With hybrid DFT (HSE06), we obtain for Zn_Hf near the a-HfO₂/a-In₃GaZn₂O₈ interface (5.4 Å into the amorphous HfO2 from interface 1, at a site bonded to 6 O) (remark: one site in one model) a net spin moment (charge state 0) of 0.00 μB, a length of the Zn atom's shortest bond, to O (charge state 0) of 1.988 Å and an intrinsic atomic orbital (IAO) charge of the Zn atom (charge state 0) of 1.53 e.